Calculated properties

Formula & Case & Functional & Nearest-neighbour Fe–Si distance, charge state +1 [angstrom] & Iron displacement from the lattice site in the +1 charge state [angstrom] \\
\hline
diamond cubic silicon & Fe_Si defect & r2SCAN & 2.38 & 0.01 \\